DFT results

Within PBEsol+D3(BJ), LiCuGa2Se2S2 (C2) (remark: doubtful: it includes the strain energy of another functional's geometry) is found to have an enthalpy of mixing ΔH_mix from the I4̄ end members LiCuGa₂Se₄ and LiCuGa₂S₄ of 3.811 meV atom⁻¹.